Simulation summary

* GaN (gallium mononitride), Ru replacing Ga, charge +2, spin 1/2, about Cs symmetry, nucleus: Ga with 4 N at 1.92 to 2.03 Å, 3.2 Å from the atom with the most spin, mean of 2 alike: PBEsol on HSE06 geometries (remark: the isotropic part lacks core polarization) isotropic ⁶⁹Ga hyperfine coupling a 11.7 MHz, axial ⁶⁹Ga hyperfine coupling b (A∥ = a + 2b) 2.32 MHz
* β-gallia, defect pair of Ca replacing Ga and Ti replacing Ga, charge +1, spin 1/2, on the Ga site with 6 O at a mean 2.00 Å and the Ga site with 6 O at a mean 2.00 Å, about C1 symmetry, nucleus: Ga with 6 O at 1.94 to 2.08 Å, 4.39 Å from the atom with the most spin: PBEsol on HSE06 geometries (remark: the isotropic part lacks core polarization) isotropic ⁶⁹Ga hyperfine coupling a -11.7 MHz, axial ⁶⁹Ga hyperfine coupling b (A∥ = a + 2b) 0.73 MHz
* GaP (gallium monophosphide), defect pair of Si replacing Ga and Si replacing Ga, charge +1, spin 1/2, about C2v symmetry, nucleus: Ga with 4 P at 2.35 to 2.39 Å, 3.78 Å from the atom with the most spin, mean of 4 alike: r²SCAN on HSE06 geometries (remark: the isotropic part lacks core polarization; in a test radical the isotropic part was over 25% off the all-electron value) isotropic ⁶⁹Ga hyperfine coupling a 19.7 MHz, axial ⁶⁹Ga hyperfine coupling b (A∥ = a + 2b) -0.62 MHz